Simulation summary

Crystal & Symmetry & Method & Cell volume per atom [Å³/atom] \\
\hline
AgAuF5 & C2/c & r2SCAN+rVV10 & 13 \\
Ba$_{2}$SrYS$_{4}$ & P2/m & r2SCAN+rVV10 & 28 \\
Li$_{4}$Ce$_{3}$PaSe$_{8}$ & R-3m & r²SCAN & 25 \\
Mg$_{2}$Ru$_{5}$GeB$_{2}$ & P4/mbm & r²SCAN & 13 \\
BaPd2As & I41/amd & r2SCAN+rVV10 & 27 \\
AgCuGaF6 & C2/c & r²SCAN & 14 \\
PaNiAs & P-6m2 & r²SCAN & 18 \\
Cs$_{3}$Dy$_{3}$PaS$_{8}$ & R-3m & r2SCAN+rVV10 & 31 \\